DFT results

When an O atom (bonded to 1 In, 1 Ga and 1 Zn; to 1 In, 1 Ga and 2 Zn without the defect; 3.19 Å from the defect) at an O vacancy holding one H (charge -1; as H on metal; the missing O was bonded to 1 Ga and 2 Zn; nearest metals Ga at 1.7 Å, Zn at 1.9 Å, Zn at 2.1 Å, Ga at 3.2 Å and Ga at 3.6 Å) in glassy InGaZnO4 is calculated with r2SCAN meta-GGA (remark: such values missed their lab check; a learned potential made the glass; it may ionize in a larger cell; metals trap two of the electrons, and in HSE06 such forms are almost never as stable as charge +1), the NQCC C_Q for ¹⁷O is 5.43 MHz and the EFG tensor asymmetry is 0.16.